When MoWC [No. 156] (uniaxial strain ∥ [1-100]: -4.5%, transverse dimensions constant) is calculated with PBEsol, the nearest-neighbor distance averaged over all atoms is 2.060 angstrom, the d_min(Mo–first shell) is 2.057 angstrom and the maximum first-shell Mo–neighbour separation r_max is 2.089 angstrom.